At the PBE0-D3(BJ)//ωB97X-D3(BJ) level, gaseous CHF2CF2 (name: 1,1,2,2-tetrafluoroethyl radical) (remark: not checked against measurements) shows a vertical IP of 10.34 eV, a vertical electron affinity EA_v of 0.37 eV and a first VDE of the corresponding monoanion of 2.42 eV.

According to B2GP-PLYP-D3(BJ)//ωB97X-D3(BJ), gaseous SiCl2(NCO) (name: dichloro(isocyanato)silicon) (remark: not checked against measurements) has a vertical IP of 8.94 eV, an adiabatic ionization energy (AIE) of 7.61 eV, a vertical electron affinity EA_v of 1.81 eV, an EA_ad of 2.84 eV and a first VDE of the corresponding monoanion of 3.73 eV.